With r²SCAN+rVV10//rev-vdW-DF2, we obtain for the reaction Ru(acac)* + O* → Ru(CH3C(O)CHC(CH2)O)* + OH* on Ru(0001) (acac: acetylacetonate) (remark: the same calculation in rev-vdW-DF2 missed its lab check) an activation barrier from the separately adsorbed reactants of 1.37 eV.

Calculations on the reaction CH2C(O)CHC(CH)O* + O* → CH2C(O)CHC(C)O* + OH* on Mo(111) with rev-vdW-DF2 (remark: this method missed its lab check) yield an activation barrier from the separately adsorbed reactants of 1.04 eV.